Formula, Symmetry, System, Method, Energy of formation [eV]
Zr3Ta2Ti3Si8, No. 6, "neutral Ta vacancy (V_Ta) (site 2 of 2), 32-atom cell, from the pure elements", DFT (PBEsol), 2.36